DFT results

We ran r²SCAN on Rb₁₄Cu₃₀Au₁₅ in P4/mmm, tetragonal (wavelength: 633, thickness: 10) and found that its yellowness b* is -6, its chroma C* is 9, its share of sunlight that a flat surface absorbs is 53 %, its transmittance of daylight through a film 10 nm thick is 61 %, its width of the hyperbolic range of photon energy is 0.18 eV and its contrast of the reflectance between polarisations at 633 nm is 5 points. We ran r²SCAN on Mn₅Fe₃Si₁₆ in P4/mmm, tetragonal (wavelength: 633, thickness: 10) and found that its yellowness b* is 2, its chroma C* is 2, its share of sunlight that a flat surface absorbs is 59 %, its transmittance of daylight through a film 10 nm thick is 31 %, its width of the hyperbolic range of photon energy is 0.00 eV and its contrast of the reflectance between polarisations at 633 nm is 15 points. We ran r²SCAN on Cu6Ge19O32 in P2/m (wavelength: 555, thickness: 200) and found that its yellowness b* is 20, its chroma C* is 20, its share of sunlight that a flat surface absorbs is 60 %, its transmittance of daylight through a film 200 nm thick is 0.00 %, its width of the hyperbolic range of photon energy is 0.22 eV and its contrast of the reflectance between polarisations at 555 nm is 6 points. When FeAl2TiN4 in P3m1 (wavelength: 555, thickness: 200) is calculated with r²SCAN, the yellowness b* is -1, the chroma C* is 3, the share of sunlight that a flat surface absorbs is 66 % and the transmittance of daylight through a film 200 nm thick is 1 %.